Simulation summary

LiBaH3 (Pm-3m), ion: H, by: vacancy, directions: 1
functional: a search for hops corrected in HSE06 (with a learned potential, which alone relaxed some or all structures)
activation energy for hydrogen migration by the vacancy mechanism along the most favourable path, calculated with HSE06: 0.32 eV